crystal	symmetry	functional	remark	maximum zone-center phonon frequency (no LO-TO splitting) [cm^-1]
stannite copper cadmium tin sulfide	-	r2SCAN	without LO-TO splitting	346
YMn2Zn	R3m	PET-OMat-S (machine-learned potential)	without LO-TO splitting	263